{"formula": "ZrO2 (Pca2₁) doped with Ce at 6.25% of the cation sublattice", "case": "(111) epitaxial film, biaxial strain of +2%, alloy modelled by one Zr30Ce2O64 SQS, spatially uniform switching where the spacer layers turn polar and the polar layers turn into spacers", "xc": "HSE06 on r²SCAN+rVV10 geometries", "calculated VBM–CBM gap (at the transition state) [eV]": 4.09}
{"formula": "α-Si3N4", "sg": "P31c", "case": "La on Si's site, on the 6c site with 4 N neighbours at a mean 1.74 Å", "xc": "HSE06", "remark": "less sure for a partly filled d or f shell; the host's gap may be too narrow; not checked against measurements", "(0/-1) charge transition level above the VBM [eV]": 2.26, "(0/-1) charge transition level below the CBM [eV]": 3.87}